DFT results

Q: What does OFR2 give for Ti2VSi6 in C222?
A: The DOS near EF (about ±0.2 eV) is 0.340 states/eV per atom.

Task: estimate the r²SCAN result for La2TiTe in R-3m (remark: not the ground state).
Answer: mean atomic volume 33 Å³ per atom

Q: What does HISS give for VMo3Ru4 in P-6m2?
A: The net spin moment is 0.3 μB per atom.

Q: What does PET-OMat-S (machine-learned potential) give for ScPtNiGa in P-6m2?
A: The formation energy is -0.8 eV per atom.

Q: What does GGA-PBEsol give for MoNi3 in P6_3/mmc?
A: The DOS near EF (about ±0.2 eV) is 1.028 states/eV per atom, the G_VRH is 102.3 GPa, the Young's modulus (Voigt–Reuss–Hill average) is 270.7 GPa, the relative energy E_rel (reference: I4/mmm structure) is 33.57 meV/atom, the Poisson's ratio (Hill) is 0.323 and the longitudinal sound speed in the polycrystalline material is 6.305 km/s.

Task: estimate the HSE result for NiCu3Ag2 in P-3m1.
Answer: formation energy 0.2 eV per atom

Task: estimate the r²SCAN result for Cu2TlBSe4 in I-4.
Answer: mean atomic volume 21 Å³ per atom

Task: estimate the HSE12 result for RuCu in Pmma (remark: doubtful).
Answer: DOS near EF (about ±0.2 eV) 0.401 states/eV per atom and mean Fermi speed 5.928 10⁵ m/s

Q: What does PBEsol+SOC give for GdSnO in P4/nmm?
A: The DOS near EF (about ±0.2 eV) is 0.227 states/eV per atom, the max. atomic spin moment ms is 6.723 μ_B and the largest magnitude of the atomic orbital moment μL is 0.025 μ_B.

Task: estimate the MACE-MPA-0 (machine-learned potential) result for MnCo2Al in Fm-3m.
Answer: mean atomic volume 12 Å³ per atom

When KBe2BO3F2 (R32) is measured, the refractive index is 1.4 (single crystal, at 656.3 nm, along c) and the size of the birefringence is 0.08 (single crystal, at 200 nm).
Task: estimate the r²SCAN+D3(BJ) result for KBe2BO3F2 in R32.
Answer: ε∞ (isotropic average) 2.147, direction-averaged n(0) 1.465 and extraordinary minus ordinary refractive index -0.080

Task: estimate the r²SCAN result for ZrTi2N in Cmmm (keeping the ZrTi2O lattice).
Answer: electron-phonon coupling parameter 0.229 and 300 K electron mean free path 10.24 nm

Task: estimate the r²SCAN result for YSc3O8 in Cm ((010) biaxial strain, ε∥ = +1.6%, ε⊥ = 0) (remark: without LO-TO splitting).
Answer: ω_max(Γ) 925 1/cm

When Ga2Se3 (phase not stated) is measured, the formation enthalpy is -0.841 eV/atom (298 K, emf cell).
Q: What does rVV10 give for Ga2Se3 in Cmc2_1?
A: The formation energy is -0.5 eV per atom.

Task: estimate the HSE12s result for SrMg2Ag3 in P6/mmm.
Answer: mean atomic volume 24 Å³ per atom

Q: What does r²SCAN give for RbAu3Te2 in P-3m1 (remark: doubtful: two programs disagree under PBEsol)?
A: The calculated bandgap is 1.8 eV.

Q: What does BLYP give for SrCa2Au in P4mm?
A: The mean atomic volume is 36 Å³ per atom.

Task: estimate the SCAN+rVV10 result for Li4SrAs2 in R-3m (keeping the Li4SrP2 lattice).
Answer: calculated bandgap 1.1 eV

Q: What does r²SCAN give for V4CrMn in P4/mmm?
A: The mean atomic volume is 12 Å³ per atom.

Q: What does WC give for KNaLiVS4 in I-4 (on the lattice of KNaLiVSe4)?
A: The calculated minimum direct band gap is 1.276 eV.

Q: What does HSE give for RbInF2Cl2 in P4/mmm?
A: The volumetric mass density is 3.473 g/cm³, the mean nearest-neighbour distance is 2.448 Å, the a-axis lattice constant is 4.222 Å, the c is 8.295 Å and the ⟨dNN⟩ (Rb site, 8-fold coordination) is 3.427 Å.

Task: estimate the MACE-MPA-0 (machine-learned potential) result for Y2O2S in P-3m1 (keeping the Bi2O2S lattice).
Answer: lowest zone-center optical phonon frequency (negative if imaginary) 109.0 1/cm

Q: What does GGA-PBEsol give for Nb3W4Mo in P4/mmm?
A: The bulk elastic modulus is 263 GPa.

Q: What does GGA-PBEsol give for CsRb2MgCl5 in Immm (remark: without LO-TO splitting)?
A: The ω_max(Γ) is 293 1/cm.

Q: What does GGA-PBEsol give for TaWMo2C4 in Pmm2?
A: The bulk elastic modulus is 363 GPa.

Task: estimate the PBEsol+DMFT result for HfTi2SiC4 in P3m1 (-0.8% biaxial strain in the (0001) plane).
Answer: largest long-lived d-shell local moment in the paramagnetic state 0.000 μ_B and largest unscreened (instantaneous) d-shell local moment 1.477 μ_B

Q: What does GGA-PBEsol give for Rb2HfF6 in P-3m1?
A: The formation energy is -3.4 eV per atom.

Q: What does WC give for YIn2GaO6 in P-6m2 (remark: doubtful: it includes the strain energy of another functional's geometry)?
A: The formation energy is -2.1 eV per atom.

Q: What does GGA-PBEsol give for HfTi5In2 in Cmmm?
A: The speed of sound (shear waves, polycrystal) is 2.935 km/s and the ΘD (elastic) is 370.0 K.

Task: estimate the MACE-MPA-0 (machine-learned potential) result for Mg2CdZnO4 in P-4m2.
Answer: lowest zone-center optical phonon frequency (negative if imaginary) 75.31 1/cm

Q: What does TM give for RbZnP in P6_3/mmc?
A: The mean atomic volume is 25 Å³ per atom.

Q: What does r²SCAN give for GaAl2Sb3 in P3m1 (P = 6 GPa)?
A: The mean atomic volume is 27 Å³ per atom.